Computed values

## clean W(110) surface, surface W atom (bonded to H and 10 W, and to B of the adsorbate; level with the adsorbate-free surface's top heavy atom; one of 2 alike) beside reacted B2H6 (split into BH3 (on W), BH2 (on W) and H (on W)), adsorbed at a surface density of 0.88 × 10¹⁴ per cm²
r2SCAN+rVV10 results
remark: other products may be lower
W-H bond distance: 1.86 Å
smallest bond length d(W–W): 2.70 Å
max. W-W bond distance: 3.19 Å
d(W–B_ads): 2.26 Å